First-principles data

reactant complex of the gas-phase protolysis Rh(Me-amd)(CO)2 + HCOOH → Rh(HCOO)(CO)2 + HMe-amd, singlet; HMe-amd: N,N'-dimethylacetamidine, Me-amd: N,N'-dimethylacetamidinate
functional: ωB97X-D3(BJ)
Rh-N distance (bond that the reaction breaks): 2.07 Å
Rh-N Mayer bond order (bond that the reaction breaks): 0.84
H-O distance (bond that the reaction breaks): 1.01 Å
H-O Mayer bond order (bond that the reaction breaks): 0.90
Rh-O distance (bond that the reaction forms): 3.77 Å
Rh-O Mayer bond order (bond that the reaction forms): 0.00

gaseous Rh(NH2)2⁺, singlet, cation of: diamidorhodium
functional: ωB97X-D3(BJ)
remark: a ground state's spin is unsure
Rh-N distance (center to ligand): 1.825 Å
N-Rh-N angle: 123 degrees

gas-phase protolysis Rh(Me-amd)(CO)2 + CH3OH → Rh(CH3O)(CO)2 + HMe-amd, HMe-amd: N,N'-dimethylacetamidine, Me-amd: N,N'-dimethylacetamidinate
functional: ωB97X-D3(BJ)
Rh-N distance (reacting bond in the first reactant): 2.07 Å
Rh-N Mayer bond order (reacting bond in the first reactant): 0.93
Hirshfeld charge on the Rh in the first reactant: 0.22 e
H-O distance (reacting bond in the second reactant): 0.96 Å
H-O Mayer bond order (reacting bond in the second reactant): 0.98

gaseous Rh(NMe2)3⁺, doublet, cation of: tris(dimethylamido)rhodium
functional: ωB97X-D3(BJ)
remark: a structure keeps a stray imaginary mode
Rh-N distance (center to ligand): 1.828 Å
N-Rh-N angle: 120 degrees

gas-phase ligand-exchange reaction Rh(CH2CHCH2)(CO)2 + SiH3N(CH3)2 → Rh(N(CH3)2)(CO)2 + SiH3CH2CHCH2
functional: ωB97X-D3(BJ)
Rh-N distance (new bond in the first product): 1.91 Å
Rh-N Mayer bond order (new bond in the first product): 0.80
Hirshfeld charge on the Rh in the first product: 0.22 e
Si-C distance (new bond in the second product): 1.88 Å
Si-C Mayer bond order (new bond in the second product): 1.03
Hirshfeld charge on the Si in the second product: 0.31 e

gas-phase protolysis Rh(Me-amd)(CO)2 + HCOOH → Rh(HCOO)(CO)2 + HMe-amd, HMe-amd: N,N'-dimethylacetamidine, Me-amd: N,N'-dimethylacetamidinate
functional: ωB97X-D3(BJ)
Rh-N distance (reacting bond in the first reactant): 2.07 Å
Rh-N Mayer bond order (reacting bond in the first reactant): 0.93
Hirshfeld charge on the Rh in the first reactant: 0.22 e
H-O distance (reacting bond in the second reactant): 0.97 Å
H-O Mayer bond order (reacting bond in the second reactant): 0.95

gas-phase protolysis Rh(CH2CHCH2)3 + HN(CH3)2 → Rh(CH2CHCH2)2(N(CH3)2) + CH3CHCH2
functional: ωB97X-D3(BJ)
Rh-N distance (new bond in the first product): 1.98 Å
Rh-N Mayer bond order (new bond in the first product): 0.66
Hirshfeld charge on the Rh in the first product: 0.40 e
H-C distance (new bond in the second product): 1.10 Å
H-C Mayer bond order (new bond in the second product): 0.96

protonolysis reaction RhCl(CO)2(g) + N2H4(g) → Rh(NH2NH)(CO)2(g) + HCl(g)
functional: ωB97X-D3(BJ)
Rh-N distance (new bond in the first product): 2.01 Å
Rh-N Mayer bond order (new bond in the first product): 1.17
Hirshfeld charge on the Rh in the first product: 0.15 e
H-Cl distance (new bond in the second product): 1.28 Å
H-Cl Mayer bond order (new bond in the second product): 0.99

gaseous Rh(NMe2)3, name: tris(dimethylamido)rhodium
functional: ωB97X-D3(BJ)
Rh-N distance (center to ligand): 1.842 Å
N-Rh-N angle: 120 degrees

gaseous Rh(Me-amd)(CO)2, name: dicarbonyl(N,N'-dimethylacetamidinato)rhodium
functional: ωB97X-D3(BJ)
Rh-N distance (center to ligand): 2.071 Å
Rh-C distance (center to ligand): 1.867 Å
C-Rh-C angle: 93 degrees
smallest C-Rh-N angle: 102 degrees
largest C-Rh-N angle: 166 degrees
N-Rh-N angle: 64 degrees

protonolysis reaction RhF6(g) + N2H4(g) → Rh(NH2NH)F5(g) + HF(g)
functional: ωB97X-D3(BJ)
remark: a species has a lower, rearranged form; a species is a high-lying quartet, not what would really form
Rh-N distance (new bond in the first product): 2.03 Å
Rh-N Mayer bond order (new bond in the first product): 0.61
Hirshfeld charge on the Rh in the first product: 0.87 e